Computed values

At the LAK level, Ni2Ga (space group P63/mmc) (r2SCAN structure) (remark: the lattice has imaginary phonons at 295 K in one or more functionals) shows a G/A (ballistic) across (0001) of 0.457 ×10¹⁵ S/m², a G/A (ballistic) across (10-10) of 0.744 ×10¹⁵ S/m², a G/A (ballistic) across (11-20) of 0.720 ×10¹⁵ S/m² and a G/A (ballistic) across (10-11) of 0.647 ×10¹⁵ S/m².